BAs (F-43m) at a substitutional Ge doping level of 5.7×10²⁰ cm⁻³ (B-site dopant fraction x = 1.56%), regularly spaced neutral dopants, constrained to the pristine r2SCAN cell, no SO coupling by LAK on r2SCAN geometries (remark: not checked against measurements) -> band velocity relative to the undoped band's (corrected for the array's band folding, at the Fermi surface) 0.99, spectral weight kept by the unfolded band (at the Fermi surface) 71 %, share of the band on Ge (at the Fermi surface) 6.9 %, share of the band on the replaced atom before doping (at the Fermi surface) 0.7 %
InSb (F-43m) at a substitutional Te doping level of 4.5×10²⁰ cm⁻³ (Sb-site dopant fraction x = 3.12%), neutral dopant repeated periodically, cell clamped at the dopant-free r2SCAN+rVV10 lattice, SO coupling ignored by LAK on r2SCAN geometries (remark: not checked against measurements) -> band velocity relative to the undoped band's (corrected for the array's band folding, at the Fermi surface) 0.98, spectral weight kept by the unfolded band (at the Fermi surface) 97 %, share of the band on Te (at the Fermi surface) 2.7 %, share of the band on the replaced atom before doping (at the Fermi surface) 1.5 %
Ge-doped BP (F-43m, 6.25% of B sites substituted, 2.7×10²¹ cm⁻³), regularly spaced neutral dopants, constrained to the pristine r2SCAN cell, no SO coupling by r2SCAN (remark: not checked against measurements) -> band velocity relative to the undoped band's (corrected for the array's band folding, at the Fermi surface) 1.01, spectral weight kept by the unfolded band (at the Fermi surface) 89 %, share of the band on Ge (at the Fermi surface) 8.1 %, share of the band on the replaced atom before doping (at the Fermi surface) 2.3 %
GaAs (F-43m) at a substitutional Tl doping level of 6.9×10²⁰ cm⁻³ (Ga-site dopant fraction x = 3.12%), regularly spaced neutral dopants, constrained to the pristine r2SCAN cell, no SO coupling by TASK on r2SCAN geometries (remark: not checked against measurements) -> band velocity relative to the undoped band's (corrected for the array's band folding, conduction band, at the level that one electron per dopant would reach) 0.98, spectral weight kept by the unfolded band (conduction band, at the level that one electron per dopant would reach) 92 %, share of the band on Tl (conduction band, at the level that one electron per dopant would reach) 6.8 %, share of the band on the replaced atom before doping (conduction band, at the level that one electron per dopant would reach) 1.9 %